Fe3InSnS2 [R-3m, #166] was studied in r²SCAN, where its magnetization equals 0.69 T and its Fermi-level spin polarization equals 15 %.
K3La2CeTe6 [C2/m] was studied in r²SCAN+rVV10, where its magnetization equals 0.025 T.
Within r²SCAN, ScZrCoRh [F-43m, #216] is found to have a magnetization of 0.18 T and a Fermi-level spin polarization of 72 %.
Within r²SCAN, Sr2InReO6 [P21/c] is found to have a magnetization of 0.18 T.
Within r²SCAN, K2CaRhO4 [P2/m] is found to have a magnetization of 0.10 T and a Fermi-level spin polarization of -100 %.
Sc2Co12P7 [P-6, #174] was studied in r²SCAN, where its magnetization equals 0.30 T and its Fermi-level spin polarization equals 23 %.
Sr5In2Ge [I4/mcm] was studied in r²SCAN, where its magnetization equals 0.064 T and its Fermi-level spin polarization equals 12 %.
Within r²SCAN, BaAgRu2O8 [C2/m, #12] is found to have a magnetization of 0.17 T and a Fermi-level spin polarization of 100 %.
Within r²SCAN, CoNi5 [Cmmm] is found to have a magnetization of 1.03 T and a Fermi-level spin polarization of -71 %.
Within r²SCAN, Hf2Zr3Cu3 [Immm] is found to have a magnetization of 0.14 T and a Fermi-level spin polarization of -20 %.
Mg2Co5PtB2 [P4/mbm, #127] was studied in r²SCAN, where its magnetization equals 0.43 T and its Fermi-level spin polarization equals -13 %.
NaPb2PuCl8 [P2/m, #10] was studied in r²SCAN+U, where its magnetization equals 0.16 T.